Computed values

Calculations on a near-interface V_O at the 4H-SiC(1-100)/SiO₂ interface (2-coordinated site (all Si) in amorphous SiO₂, 1.2 Å away from interface 2) with DFT-HSE06 (remark: one site in one model; a metastable level; this method missed its lab check; includes rebonding) yield a Franck–Condon level for +1 → 0 above the valence band top of 4H-SiC of 1.43 eV, an E(q = 0, geometry of q = +1) − E(q = 0, relaxed geometry) of 1.36 eV and a configuration coordinate displacement ΔQ for the +1/0 transition of 2.8 amu^½ Å.